Computed values

r2SCAN run on GeTe [No. 194] (remark: doubtful) finished: density of states N(E) averaged over approximately EF ± 0.4 eV = 0.136 states/eV per atom
PBE run on Al3Ni9C [No. 123], same cell size and shape as Ni9Ga3C finished: density of states N(E) averaged over approximately EF ± 0.4 eV = 0.651 states/eV per atom
PBE run on Ga2PSb [R3m] finished: density of states N(E) averaged over approximately EF ± 0.4 eV = 0.068 states/eV per atom
PBEsol run on Cd5Pt5Sr2 [No. 38] finished: density of states N(E) averaged over approximately EF ± 0.4 eV = 0.414 states/eV per atom
PW91 run on NbWMo2Se8 [P3m1], at 6 GPa (remark: doubtful) finished: density of states N(E) averaged over approximately EF ± 0.4 eV = 0.214 states/eV per atom
PBEsol run on RuAg [No. 59] finished: density of states N(E) averaged over approximately EF ± 0.4 eV = 0.985 states/eV per atom, energy per atom referenced to the P-6m2 atomic arrangement = -101.7 meV per atom
r²SCAN+rVV10 run on Pd3Hf [No. 166] finished: density of states N(E) averaged over approximately EF ± 0.4 eV = 0.196 states/eV per atom
PBE run on L12-ordered NiPt3, (001) plane strained biaxially by +0.5% finished: density of states N(E) averaged over approximately EF ± 0.4 eV = 1.467 states/eV per atom, maximum local spin moment = 0.875 μ_B, ΔE vs. the undeformed cell = 0.630 meV per atom, mean biaxial stress (tension positive) = 1.332 GPa
r2SCAN run on Sn11Si [Cm] finished: density of states N(E) averaged over approximately EF ± 0.4 eV = 0.064 states/eV per atom
AM05 run on Pd4PbSi [Pmmn] finished: density of states N(E) averaged over approximately EF ± 0.4 eV = 0.497 states/eV per atom
PBEsol run on Pd2Mn [No. 62] finished: density of states N(E) averaged over approximately EF ± 0.4 eV = 0.546 states/eV per atom, maximum local spin moment = 3.765 μ_B [measured: ordered moment 4 μB (orthorhombic, powder, for Mn, sample with 32 at% Mn, neutron diffraction)]
PBE run on CoNi3Si8 [Cmmm], +1.5% uniaxial strain along [010] finished: density of states N(E) averaged over approximately EF ± 0.4 eV = 0.199 states/eV per atom
PBE run on TaTi2HfN4 [No. 156] finished: density of states N(E) averaged over approximately EF ± 0.4 eV = 0.382 states/eV per atom
PW91 run on CdMgTe2 [Pmmm], on the lattice of CdMnTe2 (remark: doubtful) finished: density of states N(E) averaged over approximately EF ± 0.4 eV = 0.207 states/eV per atom
PBEsol run on Pt4S3Se5 [No. 156] finished: density of states N(E) averaged over approximately EF ± 0.4 eV = 0.227 states/eV per atom
WC run on CuLaSrO4 [No. 65] (remark: doubtful: the average over energy may be far from the value at the Fermi level itself, and can even change the other way) finished: density of states N(E) averaged over approximately EF ± 0.4 eV = 0.265 states/eV per atom
LDA run on VW3S8 [No. 44], uniaxially strained by +0.5% along [100] finished: density of states N(E) averaged over approximately EF ± 0.4 eV = 0.231 states/eV per atom, ΔE vs. the undeformed cell = 0.315 meV per atom, uniaxial stress σ (positive in tension) = 1.206 GPa
PBE run on MgVPI [P4/mmm] (remark: doubtful) finished: density of states N(E) averaged over approximately EF ± 0.4 eV = 0.642 states/eV per atom
PBEsol run on PtMn3O [No. 115] finished: density of states N(E) averaged over approximately EF ± 0.4 eV = 0.959 states/eV per atom, maximum local spin moment = 3.106 μ_B
LDA run on ZnMnTe2 [C2/m] finished: density of states N(E) averaged over approximately EF ± 0.4 eV = 0.403 states/eV per atom, maximum local spin moment = 4.401 μ_B
RPBE run on HfTi3Si4 [P21/m], P21/m order with 30% unlike pairs finished: density of states N(E) averaged over approximately EF ± 0.4 eV = 0.391 states/eV per atom
PBE run on TbAs [No. 139], same cell size and shape as TbP (remark: doubtful) finished: density of states N(E) averaged over approximately EF ± 0.4 eV = 1.779 states/eV per atom
PBE run on Ni5Pd [P-3m1] finished: density of states N(E) averaged over approximately EF ± 0.4 eV = 1.607 states/eV per atom, spin polarisation in the vicinity of the Fermi level = -68.76 %, maximum local spin moment = 0.738 μ_B
PBE run on Ni5Pd3Si8 [No. 6], +3% biaxial strain in (010), no Poisson relaxation finished: density of states N(E) averaged over approximately EF ± 0.4 eV = 0.331 states/eV per atom, ΔE vs. the undeformed cell = 22.72 meV per atom, mean biaxial stress (tension positive) = 8.500 GPa
r2SCAN run on CrWN2 [P-3m1] (remark: doubtful) finished: density of states N(E) averaged over approximately EF ± 0.4 eV = 0.551 states/eV per atom
LDA run on Hg3Pb3S2Se4 [No. 99] (remark: doubtful) finished: density of states N(E) averaged over approximately EF ± 0.4 eV = 0.214 states/eV per atom
PBE run on Pt3CoSi8 [No. 47] finished: density of states N(E) averaged over approximately EF ± 0.4 eV = 0.198 states/eV per atom
LDA run on CsSb2Se6 [No. 227], at a pressure of 3 GPa finished: density of states N(E) averaged over approximately EF ± 0.4 eV = 0.498 states/eV per atom
r2SCAN run on AlGa5N5P [No. 156], (0001) plane strained biaxially by +4.5% finished: density of states N(E) averaged over approximately EF ± 0.4 eV = 0.033 states/eV per atom
r²SCAN+rVV10 run on MoWP2I2 [No. 26], at a pressure of 4 GPa finished: density of states N(E) averaged over approximately EF ± 0.4 eV = 0.536 states/eV per atom
PBE run on Al2CuO2S2 [No. 74], uniaxially strained by +0.5% along [010] finished: density of states N(E) averaged over approximately EF ± 0.4 eV = 0.262 states/eV per atom
PBE run on ZrNbTaHfO8 [No. 35], uniaxially strained by +2% along [100] (remark: doubtful) finished: density of states N(E) averaged over approximately EF ± 0.4 eV = 0.500 states/eV per atom